{"formula": "gaseous Cu(hfac)2(PMe3)", "case": "hfac: hexafluoroacetylacetonato", "xc": "PBE0-D3(BJ)", "r_min(Cu–O), centre to ligand [Å]": 1.946, "longest Cu–O distance from central atom to ligand [Å]": 2.198, "distance from the central Cu to the ligand P atom [Å]": 2.303, "partial charge on the central Cu from IAO population analysis [e]": 1.19, "Bader charge of the central Cu atom [e]": 1.13}